Calculations on Cd6S5Se (space group P-4m2) with Stillinger-Weber (force field) yield a bulk modulus K of 60 GPa.